When one Sn atom on free-standing monolayer h-BN with a Stone-Wales defect (where it lands from above, in a periodic sheet of 72 atoms) is calculated with HSE06+rVV10 on r2SCAN+rVV10 geometries (remark: the atom heals the defect), the HOMO energy relative to the vacuum level on the atom's side is -5.67 eV and the lowest unoccupied level relative to vacuum on the atom side is -2.38 eV.

When one In atom on free-standing monolayer 1H-MoSe2 with one Mo vacancy (where it lands, in a periodic sheet of 80 atoms) is calculated with HSE06+rVV10 on r2SCAN+rVV10 geometries, the HOMO energy relative to the vacuum level on the atom's side is -5.71 eV and the lowest unoccupied level relative to vacuum on the atom side is -4.60 eV.